DFT results

When CoFeN$_{2}$ (P$\bar{4}$m2) is calculated with r²SCAN, the largest atomic moment is 2.74 μB, the magnetisation is 0.29 T and the size of the spin polarisation at Fermi level is 22 %.
When Na$_{3}$Cd$_{2}$TaO$_{6}$ (C2/m) is calculated with r²SCAN+rVV10, the volume is 12 Å³ per atom.
We ran r²SCAN+U on the (0001) surface plane of TiVO$_{3}$ (R3c) (remark: may be polar) and found that its surface energy is 1.6 J/m².
We ran r²SCAN on the (30-31) surface of PdPt3Pb4 (P63/mmc) and found that its surface energy is 0.9 J/m².
When MgGa$_{3}$SnP$_{5}$ (C222$_{1}$) is calculated with HSE, the computed band gap is 2.0 eV.
We ran G0W0 from r²SCAN on RbTaNb₂O₈ (Cmmm) and found that its computed band gap by G0W0 is 3.06 eV.
We ran HSE on Sr$_{2}$Ag(BO$_{3}$)$_{2}$ (C2/m) and found that its computed least direct gap is 2.09 eV.
We ran r²SCAN+rVV10 on the (0001) surface of YBiTe3 (R3m) and found that its surface energy is 0.2 J/m².
When TiAl$_{2}$Si (I$\bar{4}$m2) is calculated with r²SCAN, the net magnetic moment is 0.0 μB per atom.
When the (100) surface plane of CoNbO$_{4}$ (I4$_{1}$md) (without spin polarization) is calculated with r²SCAN, the ionization potential is 6.8 eV.
When the (101) surface plane of YCoSi (Pnma) is calculated with RPBE (remark: on (101), next to Co, Si and Y), the barrier to splitting adsorbed N2 in RPBE is 1.03 eV, the transition-state energy for splitting N2 in RPBE is 0.00 eV and the energy of N2's fragments side by side in RPBE is -0.88 eV.
We ran HSE on NaBi$_{4}$ReO$_{10}$ (P$\bar{1}$) and found that its formation energy is -1.3 eV per atom.
We ran r²SCAN on PdHf$_{8}$Ge$_{3}$AsTe$_{8}$ (R$\bar{3}$m) and found that its density is 9.04 g/cm³, its cohesive energy is 5.05 eV/atom and its states at Fermi level is 0.216 per eV per atom.
When Ti$_{3}$Fe$_{3}$Al$_{2}$ (R$\bar{3}$m) is calculated with r²SCAN, the net magnetic moment is 0.4 μB per atom.
We ran r²SCAN on the (10$\bar{1}$7) surface plane of Gd$_{2}$NH (R$\bar{3}$m) and found that its surface energy is 0.9 J/m².
We ran r²SCAN on Y$_{2}$FeGaO$_{6}$ (P31m) and found that its largest atomic moment is 3.71 μB, its magnetisation is 0.00 T and its lead of parallel spins over the best other order is -206 meV per magnetic atom.